DFT-PBEsol gives CaAgSb in #186 (remark: doubtful: the gap is so narrow that the bands may be crossed or inverted) a computed band-gap energy of 0.03 eV.

HSE12+SOC predicts that NbTi2C2N in #156 (on the lattice of HfTi2C2N) has a computed band-gap energy of 0.00 eV.